First-principles data

## CaInSnH (space group P3m1)
optB88-vdW results
theoretical direct gap E_g,dir: 0.799 eV

## Cs2HgSiSe4 (space group I-4)
DD-r2SCANH results
theoretical bandgap energy: 2.9 eV

## MoS3 (space group Imma)
LDA results
D(E) averaged from about 0.2 eV below to about 0.2 eV above E_F: 0.648 states/eV per atom

## Ca2Cd2SiGe (space group Imma)
HISS+SOC results
V/N: 24 Å³/atom

## Mg3CdO4 (space group Pmmm), +1.5% uniaxial strain along [100]
vdW-DF3-opt1 results
strain energy: 1.666 meV atom⁻¹
uniaxial stress σ (positive in tension): 3.542 GPa

## B3N2P (space group C222), at 3 GPa
PBEsol results
remark: without LO-TO splitting
highest-frequency Γ mode without LO–TO splitting: 1099 cm⁻¹

## In2Al2PSb2As (space group Pmm2)
HSE06 results
mean Sb–neighbor distance (4 nearest neighbors): 2.708 Å

## Ga2Al2N3P (space group P3m1), -0.8% biaxial strain in the (0001) plane
vdW-DF2 results
V/N: 14 Å³/atom